Simulation summary

r2SCAN+rVV10 gives Cs2CuHSe2 (C2/m) an average volume per atom of 33.6 Å^3/atom.
VASP (PBEsol, Makov-Payne) gives strained Al14Ga34N48:Sn with ε = +2% a depth of the thermodynamic transition level ε(+/−) of -0.763 eV and a U_eff of 1.60 eV.